Q: What does r2SCAN meta-GGA give for the neutral V_In defect in HgIn2S4 thiospinel?
A: The change in net magnetic moment per vacancy is 0.00 μ_B.

Q: What does r2SCAN meta-GGA give for rhombohedral Fe3Al13 in R3c, #161?
A: The bulk modulus is 127 GPa.

Q: What does r2SCAN meta-GGA give for Ca2TiPt7As2P in I-4m2?
A: The formation energy per atom is -1.0 eV atom⁻¹.

Q: What does r2SCAN meta-GGA give for the (11-24) surface plane of hexagonal SrAgSb in P63/mmc, #194?
A: The surface energy γ is 0.7 J/m².

Task: estimate the r2SCAN meta-GGA result for rhombohedral Pt3Au2 in R-3m, #166.
Answer: bulk modulus 221 GPa

Task: estimate the HSE06 hybrid DFT result for orthorhombic Li2Fe2W3O12 in Pbcn, #60.
Answer: calculated VBM–CBM gap 3.2 eV

Q: What does r2SCAN+rVV10 give for orthorhombic Y2AgTe in Cmcm, #63?
A: The volume is 27 Å3/atom.

Q: What does r2SCAN meta-GGA give for monoclinic Tl3DySe3 in P21/m, #11?
A: The calculated density is 7.35 g/cm^3 and the decomposition energy (negative if stable) is -3 meV atom⁻¹.

Q: What does HSE06 hybrid DFT give for AlSiSe in R-3m?
A: The calculated Eg (direct) is 2.41 eV and the calculated band gap with SOC is 1.91 eV.

Task: estimate the r2SCAN meta-GGA result for the (121) surface of Ca2Ga3 in Immm.
Answer: electron work function 3.2 eV

Q: What does r2SCAN meta-GGA give for rhombohedral V3Cr3Ge2 in R32, #155?
A: The bulk modulus is 116 GPa.

Task: estimate the r2SCAN+U+rVV10 result for tetragonal Mn3O4 in I41/amd, #141.
Answer: largest atom-resolved magnetic moment 4.01 μ_B, saturation magnetisation μ_0M_s 0.00 T and energy by which FM order is favored over the best competing order -47 meV per magnetic atom
In the lab, Mn3O4 (I41/amd) shows an ordered moment of 3.17 μB (hausmannite, for Mn, 29 K, octahedral B' site) and a saturation magnetisation of 0.274 T (body-centred tetragonal, 0 K).

Task: estimate the r2SCAN+U result for rhombohedral Mo31SbO48 in R3, #146.
Answer: calculated density 6.61 g/cm^3 and decomposition energy (negative if stable) 26 meV atom⁻¹

Task: estimate the HSE06 hybrid DFT result for triclinic ScIn17Al6O36 in P1, #1.
Answer: calculated band gap with SOC 3.48 eV

Q: What does r2SCAN meta-GGA give for the (20-21) surface plane of hexagonal WCo7 in P-6m2, #187?
A: The surface energy γ is 2.6 J/m².

Q: What does r2SCAN meta-GGA give for Lu2CBi in P63/mmc?
A: The formation energy per atom is -0.7 eV atom⁻¹.

Task: estimate the r2SCAN+rVV10 result for hexagonal La3Pd2Tl3 in P-62m, #189.
Answer: magnetization M 0.0 μ_B/atom

Q: What does r2SCAN meta-GGA give for SrGeO3 in P-1?
A: The rigidity modulus is 27 GPa and the Young's modulus of elasticity is 71 GPa.

Q: What does HSE06 hybrid DFT give for ZrSi2O6 in C2/c?
A: The calculated VBM–CBM gap is 6.8 eV.

Q: What does r2SCAN+rVV10 give for the (22-3) surface plane of monoclinic AgGaTeSe in Cc, #9?
A: The surface energy γ is 0.5 J/m².

Task: estimate the r2SCAN meta-GGA result for orthorhombic Ca3Pd4Si4 in Immm, #71.
Answer: magnetization M 0.0 μ_B/atom

Q: What does G₀W₀@r2SCAN give for Ca3Ti2O7 in Cmc21?
A: The calculated smallest vertical QP gap minus fundamental QP gap (G₀W₀ without e–h interaction) is 0.06 eV.

Task: estimate the r2SCAN meta-GGA result for the (112) surface plane of tetragonal Ba8Sr7CaTi16O48 in I4/mmm, #139.
Answer: surface energy γ 1.3 J/m²

Task: estimate the GGA-PBEsol result for SrCaCrNbO6 in Pc.
Answer: largest atom-resolved magnetic moment 2.15 μ_B, saturation magnetisation μ_0M_s 0.00 T and energy by which FM order is favored over the best competing order -66 meV per magnetic atom